| compound | case | method | remark | isotropic ¹¹¹Cd hyperfine coupling a [MHz] | axial ¹¹¹Cd hyperfine coupling b (A∥ = a + 2b) [MHz] |
|---|---|---|---|---|---|
| GaN | Gaᵢ–Cd_Ga pair, charge +1, spin 1/2, about Cs symmetry, nucleus: Cd with 3 N at 2.05 to 2.21 Å and 1 Ga at 2.43 Å, part of the defect, 2.43 Å from the atom with the most spin | r2SCAN on HSE06 geometries | this charge is never the stable one; the isotropic part lacks core polarization | 20.5 | -11.8 |